orthorhombic Sc2AgGa3 [#25], at p = 8 GPa | r2SCAN | lowest ω_opt(Γ) (< 0 if imaginary) 86.88 cm-1
TaSbV2O10 [Amm2] | PBEsol+U | lowest ω_opt(Γ) (< 0 if imaginary) 35.38 cm-1 | mean electronic dielectric constant ε∞ 5.050 | direction-averaged n(0) 2.247
rhombohedral CdHg6S7 [#160] | Stillinger-Weber (force field) | lowest ω_opt(Γ) (< 0 if imaginary) 24.43 cm-1
hexagonal molybdenum phosphide (MoP) [#187] | LDA | lowest ω_opt(Γ) (< 0 if imaginary) 418.4 cm-1
triclinic YAsSe4 [#2], at p = 0.5 GPa | HSE06+D3(BJ) | lowest ω_opt(Γ) (< 0 if imaginary) 55.78 cm-1
Sr4TeSe3 [Pmmm] | r2SCAN+D3(BJ) | lowest ω_opt(Γ) (< 0 if imaginary) 60.28 cm-1 | mean electronic dielectric constant ε∞ 4.910 | direction-averaged n(0) 2.216
rhombohedral copper gallium sulfide (CuGaS2) [#166] | PBEsol | lowest ω_opt(Γ) (< 0 if imaginary) 76.33 cm-1
CsK2Br3 [P-3m1] | PBEsol | lowest ω_opt(Γ) (< 0 if imaginary) 45.19 cm-1
tetragonal Rh2InSn [#123] | LDA | lowest ω_opt(Γ) (< 0 if imaginary) 106.1 cm-1
trigonal TaSnS2Se2 [#156] | r2SCAN+D3(BJ) | lowest ω_opt(Γ) (< 0 if imaginary) -57.03 cm-1
cubic HfAgCu4 [#216] | r2SCAN | lowest ω_opt(Γ) (< 0 if imaginary) 117.5 cm-1
ZnAg5 [P4/mmm] | LDA | lowest ω_opt(Γ) (< 0 if imaginary) 71.54 cm-1
rhombohedral Hf2InN [#166] | PBEsol | lowest ω_opt(Γ) (< 0 if imaginary) 83.51 cm-1 | ρab (phonon-limited, 300 K) 20.91 μΩ-cm | ρph(300 K) along c 24.33 μΩ-cm | electron-phonon coupling strength λ 0.346 | mean free path of electrons at room temperature 8.774 nm
Zn4STe3 [Amm2] | PBEsol | lowest ω_opt(Γ) (< 0 if imaginary) 35.35 cm-1
hexagonal tungsten mononitride (WN) [#186] | HSE06 | lowest ω_opt(Γ) (< 0 if imaginary) -95.51 cm-1
hexagonal Ti4GaSn [#187], -4.5% biaxial strain parallel to (11-20) | PET-OMAD-S (machine-learned potential) | lowest ω_opt(Γ) (< 0 if imaginary) 91.47 cm-1
fluorite-type PtSn2, -1.2% biaxial strain parallel to (110) | PET-OMAD-S (machine-learned potential) | lowest ω_opt(Γ) (< 0 if imaginary) 124.1 cm-1
hexagonal Nb4B2SnO [#187] | HSE06 | lowest ω_opt(Γ) (< 0 if imaginary) 61.46 cm-1
tetragonal Rh3Sn [#139] | HISS | lowest ω_opt(Γ) (< 0 if imaginary) 102.1 cm-1
orthorhombic dicobalt carbide (Co2C) [#58] | MACE-MPA-0 (machine-learned potential) | lowest ω_opt(Γ) (< 0 if imaginary) 89.73 cm-1
altaite (lead telluride), uniaxial strain ε = +3.6% along [111] | r2SCAN | lowest ω_opt(Γ) (< 0 if imaginary) -36.82 cm-1
Mg2LiTlSe4 [Cm] | PBEsol | lowest ω_opt(Γ) (< 0 if imaginary) 37.36 cm-1
tetragonal ScRhAu2 [#123] | r2SCAN | lowest ω_opt(Γ) (< 0 if imaginary) 93.83 cm-1
orthorhombic CN6O [#62] | HSE06+D3(BJ) | lowest ω_opt(Γ) (< 0 if imaginary) 17.79 cm-1
BaCd2 [P6/mmm] | LDA | lowest ω_opt(Γ) (< 0 if imaginary) 80.18 cm-1
monoclinic HfWTi2Si4 [#6] | PBEsol | lowest ω_opt(Γ) (< 0 if imaginary) 113.7 cm-1
CuHg2InSe4 [I-4], +1% biaxial strain in the (001) plane | BEEF-vdW | lowest ω_opt(Γ) (< 0 if imaginary) 27.05 cm-1
trigonal In2AlAs3 [#156] | r2SCAN | lowest ω_opt(Γ) (< 0 if imaginary) 41.88 cm-1 | average lattice thermal conductivity at room temperature 19.75 W/m·K | κph(300 K) perpendicular to the c axis 21.54 W/m·K | lattice thermal conductivity in the c direction at room temperature 16.15 W/m·K | mean κ_lat of the monoisotopic crystal at room temperature 19.77 W/m·K
B-type scandium oxide [#12], uniaxial strain ε = -1.5% along [001] | r2SCAN | lowest ω_opt(Γ) (< 0 if imaginary) 122.9 cm-1 | mean electronic dielectric constant ε∞ 4.626 | direction-averaged n(0) 2.151 [experiment: unstrained Sc2O3 (Ia-3): electronic permittivity 4 (square of refractive index), refractive index 1.99]
rhombohedral HgZn4Te5 [#160], at p = 1.5 GPa | r2SCAN | lowest ω_opt(Γ) (< 0 if imaginary) 19.47 cm-1
monoclinic Ac4Se3STe2 [#8], uniaxial strain ε = -0.5% along [010] | PBEsol | lowest ω_opt(Γ) (< 0 if imaginary) 38.73 cm-1
rhombohedral SrCa3Ag6Ga2 [#160] | PBEsol | lowest ω_opt(Γ) (< 0 if imaginary) 56.00 cm-1